CsTeSe3 (P21/c) was studied in DFT-HSE06, where its calculated least direct gap equals 1.62 eV. Within DFT-HSE06, InAl₂P₃ (Cc, monoclinic) is found to have a calculated least direct gap of 2.51 eV, a calculated band gap with spin-orbit coupling of 2.29 eV, a density of 3.29 g/cm³ and an energy above competing phases of 5 meV/atom.